Simulation summary

- stannite Ag₂CdGeSe₄ (space group #121): r2SCAN meta-GGA magnetic moment 0.00 μB per atom
- Bi₃FeO₇ (space group #4): r2SCAN+U magnetic moment 0.00 μB per atom
- As₂NiZr₂ (space group #194): r2SCAN meta-GGA magnetic moment 0.00 μB per atom
- Pd₂ScSi₂ (space group #139): r2SCAN meta-GGA magnetic moment 0.00 μB per atom
- Sb3Te2Se (space group P-3m1): rev-vdW-DF2 magnetic moment 0.00 μB per atom
- In₅Mg₇ (space group #123): r2SCAN meta-GGA magnetic moment 0.00 μB per atom
- AsCuTe (space group #60): r2SCAN meta-GGA magnetic moment 0.00 μB per atom
- F₆Mg₂Mn (space group #136): r2SCAN+U (remark: the magnetic order is undecided) magnetic moment 0.56 μB per atom